DFT results

Task: estimate the DFT-r2SCAN result for cubic LiYCu₄ (space group F4̄3m, #216).
Answer: wavenumber of the lowest-lying optical phonon at the Brillouin zone centre (negative if imaginary) 126.2 cm⁻¹

Q: What does DFT-PBEsol give for ε-Bi₂O₃ ((100) in-plane biaxial strain of -1.5%)?
A: The E(ε) − E(0) is 2.352 meV per atom and the avg. in-plane stress (+ = tension) is -1.460 GPa.

Q: What does AM05 give for rhombohedral CaHfSb₂ (space group R3m, #160)?
A: The theoretical energy gap is 0.00 eV.

Task: estimate the DFT-PBEsol result for monoclinic Cs₂Au₂TeSe₅ (space group C2, #5).
Answer: K0 17 GPa